## GdNaSe2 (space group R-3m), under biaxial strain of -1.6% in the (0001) plane
PBEsol0 results
theoretical band gap: 2.8 eV